According to HSE06, LiScRhBi [F-43m, cubic] has a computed band gap of 0.56 eV.
At the HSE06 with spin-orbit coupling level, Si2BAs [Pna21, orthorhombic] shows a computed band gap of 0.88 eV.